- (001) CoTe surface (P4/nmm): r²SCAN+rVV10 surface energy σ 0.3 J m-2
- (031) WNiPd surface (Pmmn), no spin: r2SCAN WF 4.9 eV
- GeS (Ama2), interstitial hydrogen: a hydrogen-like model (on r²SCAN+rVV10's band mass) (remark: a hydrogen-like estimate) donor ionization energy ΔED from the conduction band edge 0.01 eV, deepest defect transition level, from the nearer of the VBM and CBM 0.01 eV
- BiInO3 (Pnma): r2SCAN bulk modulus B0 87 GPa
- BiSiS3 (R-3): rev-vdW-DF2 (remark: with spin-orbit coupling) energy relative to competing phases 52 meV/atom
- Li2TeO4 (P4122): G0W0 from r²SCAN (with r²SCAN's spin-orbit coupling added) minimum vertical band gap from one-shot GW with spin-orbit coupling 5.61 eV, calculated Eg,dir − Eg (G0W0+SOC) 0.02 eV
- CaMg7O8 (Fm-3m): PBEsol crystallographic density Dx 3.54 g cm⁻³, energy relative to competing phases 53 meV/atom
- K2La2Se3 (R-3m): rev-vdW-DF2 magnetic moment 0.0 Bohr magnetons per atom